DFT results

trigonal Ga3AlN2P2 [P3m1], V_N^0 (next to 4 Ga), 32-atom supercell, referenced to the pure elements
functional: LDA
remark: doubtful: it includes the strain energy of another functional's geometry
formation energy: 2.59 eV

WRuIr2O8 [Cmmm], neutral C interstitial, 24-atom cell, from the pure elements
functional: optB88-vdW
remark: doubtful: it includes the strain energy of another functional's geometry
formation energy: 2.77 eV

low cristobalite (silica)
functional: HSE06@PBE
calculated band gap: 7.43 eV
expt.: SiO2 (amorphous): band gap = 8.8 eV (photoconductivity threshold taken as the gap)

orthorhombic InGa3Sb3As [Amm2], V_Sb^0 (next to 2 Ga and 2 In), calculated in a cell of 32 atoms
functional: PBE
remark: doubtful: the moment doesn't fit the electron count, so bands are partly filled on this k-mesh
total magnetic moment per cell: 0.704 Bohr magnetons
maximum site-projected spin moment: 0.042 Bohr magnetons

monoclinic BiSbS3 [C2/m], 2D form, 2L
functional: PBEsol+D3
E_vac − E_CBM: 5.25 eV

monoclinic CaZrCo4Si4 [C2/m], Si_Co^0 (site 1 of 2), 30-atom supercell, referenced to the pure elements
functional: PBE
remark: doubtful: it includes the strain energy of another functional's geometry
formation energy: 1.34 eV

monoclinic TaNbN [Cm], V_N^0 (site 2 of 2), 27-atom supercell, referenced to the pure elements
functional: MS2
remark: doubtful: it includes the strain energy of another functional's geometry
formation energy: 3.55 eV

rock-salt hafnium nitride [Fm-3m], N_i^0, N-rich limit, 32-atom supercell
functional: PET-MAD-S 1.6 (machine-learned potential)
formation energy: 3.10 eV